Simulation summary

Crystal; Symmetry; Case; Functional; Remark; Heat of formation [eV atom⁻¹]; measured
Zn₃Ca₂Sr₂; R-3m; -; PET-OMat-S (machine-learned potential); -; -0.15; -
Pd₇Pt₃; C2/m; -; r2SCAN+SOC; doubtful: it includes the strain energy of another functional's geometry; -0.03; -
Ni₂La₂Ca; Cmmm; -; MS-PBEl; doubtful: it includes the strain energy of another functional's geometry; -0.22; -
Sn₄CuCo; P4/mmm; -; HSE06 hybrid DFT; doubtful: it includes the strain energy of another functional's geometry; 0.09; -
Ba2AuSi; R3m; -; BEEF-vdW; doubtful: it includes the strain energy of another functional's geometry; -0.48; -
CaCO3; P-1; -; mBEEF; doubtful: it includes the strain energy of another functional's geometry; -2.53; CaCO3 (calcite, R-3c): formation enthalpy -1206.9 kJ/mol, or -2.5017 eV/atom
AuBaO₂; P6₃/mmc; -; r2SCAN+D3(BJ); -; -1.48; -
Sn₂AgSe₃; Immm; -; DFT (PBEsol); -; -0.34; -
SnMnS₄; P2/m; -; rVV10; -; -0.56; -
Ge₂ZrF₈; C2/m; 2D slab, layer count 1; r2SCAN+rVV10; -; -2.95; -
Zn₄Pd₂Ba₃; C2/m; -; r2SCAN meta-GGA; -; -0.41; -
NbVO₄; I4₁/a; -; HSE06 hybrid DFT; doubtful: it includes the strain energy of another functional's geometry; -2.69; -
Al₃Zn₂AuY₃; P-62m; -; r2SCAN meta-GGA; -; -0.66; -
Mo₂TaSe₆; Cm; -; rVV10; -; -0.64; -
monazite-type lanthanum orthovanadate; -; -; GAM; -; -2.67; -
AgPtLa₂Mg₄; Amm2; -; DFT (PBEsol); -; -0.45; -